DFT results

C dangling bond (backed by three Si, a C adatom over a second-layer C) with B in place of the C near the interface of SiO2 on the polar faces of 4H-SiC, 0.4 Å into the amorphous SiO2 from interface 1, the Si face (0001) of 4H-SiC against SiO2; r²SCAN (remark: one site in one model; one charge is only metastable; the same calculation in HSE06 missed its lab check); Et − Ev (+2/+1), 4H-SiC -0.33 eV; Et − Ev (+2/0), 4H-SiC -0.29 eV; Et − Ev (+1/0), 4H-SiC -0.25 eV; Et − Ev (0/-1), 4H-SiC 3.40 eV
C dangling bond (backed by three Si) with added OH near the interface of Al2O3 on 4H-SiC(0001), at a depth of 1.1 Å in 4H-SiC, measured from interface 2 between its C face (000-1) and Al2O3; HISS (remark: one site in one model; one charge is only metastable; a lower structure may be missing; the passivant also bonds to other atoms; the passivant doesn't stay bonded at the defect; the defect moves or rebonds away from this site; its depth differs with its charge; the same calculation in HSE06 missed its lab check); Et − Ev (+2/+1), 4H-SiC -0.20 eV